First-principles data

ωB97X-D3(BJ) gives gaseous Hf(GeH3)Cl3 (name: trichloro(germyl)hafnium) a Hf-Ge distance of 2.701 Å, a Hf-Cl distance (center to ligand) of 2.313 Å, a Cl-Hf-Cl angle of 114 degrees and a Cl-Hf-Ge angle of 104 degrees.